DFT results

Q: What does optB86b-vdW on r²SCAN geometries give for Ni in solid solution in TiSi2 (space group Fddd, No. 70) (chemical-potential range limited by precipitation of the pure elements or by vacancies forming spontaneously, without other compounds as competing phases) (remark: the same calculation in r2SCAN missed its lab check)?
A: The Q (V_Si mechanism, equilibrium, Ti-rich, from the most stable site) is 2.08 eV and the activation energy for Si-vacancy-mediated diffusion at equilibrium under Si-rich conditions, referenced to the most stable site is 3.57 eV.